Simulation summary

Compound & Space group & Functional & Result \\
\hline
Ba3SrN4Cl2 & P1 & DFT (r2SCAN) & average distance d_avg from Ba to the 5 nearest atoms 2.798 Å \\
BaSrBiSbO6 & Cm & hybrid DFT (HSE06) & average distance d_avg from Ba to the 5 nearest atoms 2.742 Å; average distance d_avg from Sr to the 5 nearest atoms 2.612 Å \\